Formula, Symmetry, Functional, Remark, SiO2–GeO2 mixing energy (P6422 endmembers as reference) [meV/atom]
Si2GeO6, "C222, no. 21", SevenNet-l3i5 (machine-learned potential), doubtful: the cell and its end members may not have kept one structure, 4.505